{"formula": "monoclinic CaMnCl₄", "sg": "P2/m, #10", "xc": "r2SCAN+U+rVV10", "hole density of states mass [m_e]": 9.6, "effective density of valence states at 300 K [per cm³]": 7.5e+20, "distance to the next valence band of its spin [eV]": 0.00}
{"formula": "Na2IrH7", "sg": "C2/c", "xc": "r2SCAN+rVV10", "hole density of states mass [m_e]": 2.0, "effective density of valence states at 300 K [per cm³]": 7.1e+19, "distance to the next valence band [eV]": 0.11}
{"formula": "monoclinic vanadium(V) oxide (V₂O₅)", "sg": "C2/m, #12", "xc": "r²SCAN", "hole density of states mass [m_e]": 7.0, "effective density of valence states at 300 K [per cm³]": 4.6e+20, "distance to the next valence band [eV]": 0.09}
{"formula": "C7H6AgNO2", "sg": "Pna21", "xc": "r2SCAN+rVV10", "hole density of states mass [m_e]": 2.4, "effective density of valence states at 300 K [per cm³]": 9.4e+19, "distance to the next valence band [eV]": 0.00}
{"formula": "Tl2ZrI4Cl2", "sg": "C2/m", "xc": "r2SCAN+rVV10", "hole density of states mass [m_e]": 1.8, "effective density of valence states at 300 K [per cm³]": 6.2e+19, "distance to the next valence band [eV]": 0.24}
{"formula": "CdSn2O2IBr", "sg": "Cm", "xc": "r2SCAN+rVV10", "hole density of states mass [m_e]": 3.0, "effective density of valence states at 300 K [per cm³]": 1.3e+20, "distance to the next valence band [eV]": 0.38}
{"formula": "monoclinic AgPbICl₂", "sg": "P2₁/m, #11", "xc": "r2SCAN+rVV10", "hole density of states mass [m_e]": 1.9, "effective density of valence states at 300 K [per cm³]": 6.5e+19, "distance to the next valence band [eV]": 0.30}
{"formula": "triclinic C₈H₁₃CdCl₂N₅O₄", "sg": "P1̄, #2", "xc": "r2SCAN+rVV10", "hole density of states mass [m_e]": 13, "effective density of valence states at 300 K [per cm³]": 1.1e+21, "distance to the next valence band [eV]": 0.03}
{"formula": "monoclinic CaGe₂Br₆", "sg": "C2/m, #12", "xc": "r2SCAN+rVV10", "hole density of states mass [m_e]": 4.1, "effective density of valence states at 300 K [per cm³]": 2.1e+20, "distance to the next valence band [eV]": 0.01}
{"formula": "triclinic Bi₅O₇F", "sg": "P1̄, #2", "xc": "r2SCAN+rVV10", "hole density of states mass [m_e]": 4.2, "effective density of valence states at 300 K [per cm³]": 2.1e+20, "distance to the next valence band [eV]": 0.02}
{"formula": "monoclinic PdPoBr₂", "sg": "P2₁/m, #11", "xc": "r2SCAN+rVV10", "hole density of states mass [m_e]": 0.71, "effective density of valence states at 300 K [per cm³]": 1.5e+19, "distance to the next valence band [eV]": 0.50}
{"formula": "Pb2CdS3", "sg": "Imm2", "xc": "r2SCAN+rVV10", "hole density of states mass [m_e]": 1.6, "effective density of valence states at 300 K [per cm³]": 5e+19, "distance to the next valence band [eV]": 0.17}
{"formula": "monoclinic SrMg₅Br₁₂", "sg": "C2/m, #12", "xc": "r2SCAN+rVV10", "hole density of states mass [m_e]": 2.1, "effective density of valence states at 300 K [per cm³]": 7.4e+19, "distance to the next valence band [eV]": 0.12}
{"formula": "monoclinic LiTeO₂Br", "sg": "P2₁/m, #11", "xc": "r2SCAN+rVV10", "hole density of states mass [m_e]": 1.2, "effective density of valence states at 300 K [per cm³]": 3.5e+19, "distance to the next valence band [eV]": 0.73}
{"formula": "BeSnF4", "sg": "P21/m", "xc": "r2SCAN+rVV10", "hole density of states mass [m_e]": 6.7, "effective density of valence states at 300 K [per cm³]": 4.3e+20, "distance to the next valence band [eV]": 0.00}
{"formula": "MnPdO4", "sg": "C2/m", "xc": "r2SCAN+U+rVV10", "hole density of states mass [m_e]": 2.3, "effective density of valence states at 300 K [per cm³]": 8.6e+19, "distance to the next valence band of its spin [eV]": 0.25}
{"formula": "monoclinic Bi₃SbTe₆", "sg": "P2₁/m, #11", "xc": "r2SCAN+rVV10", "hole density of states mass [m_e]": 2.0, "effective density of valence states at 300 K [per cm³]": 7e+19, "distance to the next valence band [eV]": 0.04}
{"formula": "monoclinic indium(III) bromide (InBr₃)", "sg": "C2/m, #12", "xc": "r2SCAN+rVV10", "hole density of states mass [m_e]": 2.5, "effective density of valence states at 300 K [per cm³]": 1e+20, "distance to the next valence band [eV]": 0.04}
{"formula": "(NH4)2MgF4", "sg": "P21/c", "xc": "r2SCAN+rVV10", "hole density of states mass [m_e]": 5.9, "effective density of valence states at 300 K [per cm³]": 3.6e+20, "distance to the next valence band [eV]": 0.18}
{"formula": "C8H5N4NaO4", "sg": "P-1", "xc": "r2SCAN+rVV10", "hole density of states mass [m_e]": 13, "effective density of valence states at 300 K [per cm³]": 1.2e+21, "distance to the next valence band [eV]": 0.00}
{"formula": "Cu2Br13", "sg": "P-1", "xc": "r2SCAN+rVV10", "hole density of states mass [m_e]": 5.1, "effective density of valence states at 300 K [per cm³]": 2.9e+20, "distance to the next valence band of its spin [eV]": 0.21}
{"formula": "monoclinic SrPbBr₄", "sg": "C2/m, #12", "xc": "r2SCAN+rVV10", "hole density of states mass [m_e]": 2.4, "effective density of valence states at 300 K [per cm³]": 9.2e+19, "distance to the next valence band [eV]": 0.58}
{"formula": "monoclinic In₄(P₂S₆)₃", "sg": "P2₁/c, #14", "xc": "r2SCAN+rVV10", "hole density of states mass [m_e]": 2.2, "effective density of valence states at 300 K [per cm³]": 8.2e+19, "distance to the next valence band [eV]": 0.00}
{"formula": "monoclinic ZnSbO₂Br", "sg": "P2₁/m, #11", "xc": "r2SCAN+rVV10", "hole density of states mass [m_e]": 1.6, "effective density of valence states at 300 K [per cm³]": 5.2e+19, "distance to the next valence band [eV]": 0.65}
{"formula": "monoclinic Tl₂HfI₄Cl₂", "sg": "C2/m, #12", "xc": "r2SCAN+rVV10", "hole density of states mass [m_e]": 1.8, "effective density of valence states at 300 K [per cm³]": 6.1e+19, "distance to the next valence band [eV]": 0.26}
{"formula": "triclinic AgHBr₃", "sg": "P1̄, #2", "xc": "r2SCAN+rVV10", "hole density of states mass [m_e]": 3.1, "effective density of valence states at 300 K [per cm³]": 1.4e+20, "distance to the next valence band [eV]": 0.02}
{"formula": "triclinic CaHg₂Cl₆", "sg": "P1̄, #2", "xc": "r2SCAN+rVV10", "hole density of states mass [m_e]": 2.3, "effective density of valence states at 300 K [per cm³]": 8.8e+19, "distance to the next valence band [eV]": 0.00}
{"formula": "monoclinic BiAuO₂", "sg": "P2₁/m, #11", "xc": "r²SCAN", "hole density of states mass [m_e]": 2.2, "effective density of valence states at 300 K [per cm³]": 8e+19, "distance to the next valence band [eV]": 0.37}
{"formula": "monoclinic Pb₂RuCl₈", "sg": "C2/m, #12", "xc": "r2SCAN+rVV10", "hole density of states mass [m_e]": 3.8, "effective density of valence states at 300 K [per cm³]": 1.8e+20, "distance to the next valence band of its spin [eV]": 0.35}
{"formula": "monoclinic UIBr₃", "sg": "C2/m, #12", "xc": "r2SCAN+rVV10", "hole density of states mass [m_e]": 11, "effective density of valence states at 300 K [per cm³]": 9.3e+20, "distance to the next valence band of its spin [eV]": 0.01}
{"formula": "monoclinic AuSBr", "sg": "P2₁/c, #14", "xc": "r2SCAN+rVV10", "hole density of states mass [m_e]": 4.4, "effective density of valence states at 300 K [per cm³]": 2.3e+20, "distance to the next valence band [eV]": 0.00}
{"formula": "monoclinic InSnF₃", "sg": "Cm, #8", "xc": "r2SCAN+rVV10", "hole density of states mass [m_e]": 0.90, "effective density of valence states at 300 K [per cm³]": 2.1e+19}